Simulation summary

With MACE-MPA-0 (machine-learned potential), we obtain for Hf1 Nb1 O4 (P4/mmm, tetragonal) a formation energy per atom of -3.04 eV atom⁻¹. With DFT (LDA), we obtain for ordered Sc<sub>0.5</sub>In<sub>0.25</sub>Al<sub>0.25</sub>N (P3m1, trigonal) a formation energy per atom of -1.60 eV atom⁻¹. With DFT-r2SCAN, we obtain for Hg1 S2 Sn1 (P-6m2, hexagonal) (remark: doubtful: it includes the strain energy of another functional's geometry) a formation energy per atom of -0.12 eV atom⁻¹. Calculations on FePtNi6 (P4/mmm) with WC (remark: doubtful: it includes the strain energy of another functional's geometry) yield a formation energy per atom of -0.06 eV atom⁻¹. With DFT-PBE, we obtain for ordered Cd<sub>0.5</sub>Hg<sub>0.5</sub>Ni<sub>2</sub>O<sub>4</sub> (I-4m2, tetragonal) a formation energy per atom of -0.73 eV atom⁻¹. Calculations on Al6N5P (P3m1) with DFT (LDA) (remark: doubtful: it includes the strain energy of another functional's geometry) yield a formation energy per atom of -1.41 eV atom⁻¹. Calculations on CaOsO2S (P4/mmm) with MACE-MPA-0 (machine-learned potential) (remark: doubtful: it relaxed to a cell whose proportions differ from the given one's by over 8%) yield a formation energy per atom of -1.39 eV atom⁻¹. Calculations on ordered InP<sub>0.5</sub>Sb<sub>0.5</sub> (R-3m, rhombohedral) with DFT-PBEsol yield a formation energy per atom of -0.01 eV atom⁻¹. With DFT-PBE, we obtain for B20 cobalt monosilicide a formation energy per atom of -0.61 eV atom⁻¹. In the lab, CoSi (P213) shows a formation enthalpy of -100 kJ/mol (298 K). Calculations on Cl2 Co1 F2 Ni1 (Cmmm, orthorhombic) with DFT (LDA) yield a formation energy per atom of -1.21 eV atom⁻¹. Calculations on C15 TaCo<sub>2</sub> with MACE-MPA-0 (machine-learned potential) yield a formation energy per atom of -0.22 eV atom⁻¹. Calculations on Mg1 Sb2 Si1 (Pna2<sub>1</sub>, orthorhombic) with DFT-PBEsol yield a formation energy per atom of -0.01 eV atom⁻¹. Calculations on Ga2 In1 O6 Y1 (R3, rhombohedral) with WC yield a formation energy per atom of -2.21 eV atom⁻¹. With DFT-PBEsol, we obtain for Ca1 O3 Ta1 (Pm-3m, cubic) a formation energy per atom of -2.88 eV atom⁻¹. Calculations on In1 Mg4 Sb1 (R-3m, rhombohedral) with DFT-PBEsol yield a formation energy per atom of -0.17 eV atom⁻¹. With PET-OMat-S (machine-learned potential), we obtain for Cd1 Mn1 Se2 (Cm, monoclinic) a formation energy per atom of -0.51 eV atom⁻¹.